First-principles data

According to r²SCAN, a neutral vacancy on the tantalum sublattice (site 1 of 2) in Co12NbTa3 (space group P-6m2, No. 187) (relative to the pure elements, supercell of 48 atoms) (remark: doubtful: the cells may be in different spin or electronic states, so their differences needn't come from the stated change) has an E_form of 1.96 eV. According to HSE06, a platinum-for-palladium substitution (site 1 of 5) in AgNbPd14 (space group P4/mmm, No. 123) (1 out of 28) has an electronic density of states near the Fermi level (within about 0.4 eV) of 0.655 states/eV per atom.